DFT-r2SCAN run on RhSi (rhodium silicide) in Pnma, La_Si defect finished: q_Bader(La) = 1.31 e, La site moment, m(La) = 0 μ_B, Ω_rel = 20.1 Å3, closest La-Rh contact = 2.56 angstrom, closest La-Si contact = 3.01 angstrom
DFT-r2SCAN run on an extra La atom in amorphous Ta3N5, charge +3, mean over cells (remark: a learned potential made the glass) finished: Bader charge of La at the transition state of migration = 1.90 e, N↑ − N↓ at the saddle point of migration = 0.0 μ_B, d_min(La–X), X = any atom, migration saddle point = 2.29 angstrom, network deformation energy of the glass in the activated state of the diffusion hop = 6.71 eV